First-principles data

Ti4MoN4 (I4/m) by r²SCAN → shear modulus 177 GPa, Young's modulus 436 GPa
(0 1 0)-oriented orthorhombic BiPbLa₂ surface (Cmcm) by RPBE (remark: on the La side of (010), next to La and Pb) → barrier to splitting gaseous N2 in RPBE 1.07 eV, barrier to splitting adsorbed N2 in RPBE 1.58 eV, transition-state energy for splitting N2 in RPBE 1.07 eV, energy of N2's fragments side by side in RPBE -0.80 eV
rhombohedral Sn₂Ti₃O₈ (R3̄m) by r²SCAN → formation energy -2.67 eV per atom
orthorhombic Li₂SiTeS₂ (Cmc2₁) by HSE06 → calculated band gap 3.28 eV
TaBO4 (I41/amd) by r²SCAN → hole self-trapping energy 0.09 eV, depth of the self-trapped hole's level 0.91 eV
monoclinic CuBF₆ (C2/m), start: r²SCAN by G0W0 from r²SCAN → band gap by G0W0 from r2SCAN 3.05 eV, least direct gap within one spin by G0W0 from r2SCAN 3.09 eV, splitting of the conduction edge between the spins by G0W0 from r2SCAN 0.00 eV, splitting of the valence edge between the spins by G0W0 from r2SCAN 0.00 eV
Heusler TiCo₂Ge by r²SCAN → density 8.10 g/cm³, energy above competing phases -50 meV/atom, cohesive energy 5.01 eV/atom, states at Fermi level 0.20 per eV per atom
Nb2O5 (P21/c) by HSE06 → calculated band gap 3.29 eV; vs experimental value: Nb2O5 (phase not stated): band gap 3.4 eV (approximate)
triclinic Co₂V₂O₇ (cobalt pyrovanadate) (P1̄) by r²SCAN → density 4.25 g/cm³, energy above competing phases 25 meV/atom, cohesive energy 5.57 eV/atom
(0 0 1)-oriented monoclinic Ta₆Hf₂C₆N₃ surface (C2/m) by r²SCAN → surface energy 1.29 J/m²
orthorhombic FeB (iron monoboride) (Cmcm) by r²SCAN → formation energy -0.27 eV per atom; vs experimental value: FeB (orthorhombic, Pnma): formation enthalpy -71.2 kJ/mol
cubic V₂Al₃Lu₃O₁₂ (Ia3̄d) by r²SCAN → shear modulus 91 GPa, Young's modulus 235 GPa